Computed values

[DD-RSH-CAM] magnesium zinc selenide MgZn3Se4 in P-43m, N_Se, alloy with an ordered atomic arrangement: nearest-neighbour N–Se distance, charge state +2 = 1.82 Å, off-centre displacement of the N atom at charge +2 = 1.23 Å, nearest-neighbour N–Se distance, charge state +1 = 1.97 Å, off-centre displacement of the N atom at charge +1 = 1.16 Å, nearest-neighbour N–Zn distance, charge state 0 = 1.95 Å, off-centre displacement of the N atom at charge 0 = 0.54 Å